{"formula": "hexagonal Ru", "sg": "No. 194", "case": "jump of one host Ru atom into a neighboring Ru vacancy, jump distance 2.7 Å, fractional displacement (1, 1, 0)", "xc": "LAK + a wind-force scattering model", "remark": "the same calculation in r2SCAN missed its lab check; its sign is often wrong in transition metals", "electron-wind coefficient K, the wind's effective charge times the resistivity (negative if pushed along the electron flow) (current along the jump) [μΩ cm]": 132}
{"formula": "cubic Ag", "sg": "No. 225", "case": "jump of one solute Pd atom into a neighboring Ag vacancy, jump distance 2.9 Å, fractional displacement (0, 0.5, 0.5)", "xc": "PBEsol + a wind-force scattering model", "remark": "the same calculation in r2SCAN missed its lab check", "electron-wind coefficient K, the wind's effective charge times the resistivity (negative if pushed along the electron flow) (current along the jump) [μΩ cm]": -109}
{"formula": "cubic W", "sg": "No. 229", "case": "jump of one solute Pd atom into a neighboring W vacancy, jump distance 2.74 Å, fractional displacement (0.5, 0.5, 0.5)", "xc": "PBEsol + a wind-force scattering model", "remark": "the same calculation in r2SCAN missed its lab check; its sign is often wrong in transition metals", "electron-wind coefficient K, the wind's effective charge times the resistivity (negative if pushed along the electron flow) (current along the jump) [μΩ cm]": -201}
{"formula": "cubic Cu", "sg": "No. 225", "case": "jump of one host Cu atom into a neighboring Cu vacancy, jump distance 2.53 Å, fractional displacement (0, 0.5, 0.5)", "xc": "r2SCAN + a wind-force scattering model", "remark": "this method missed its lab check", "electron-wind coefficient K, the wind's effective charge times the resistivity (negative if pushed along the electron flow) (current along the jump) [μΩ cm]": -54}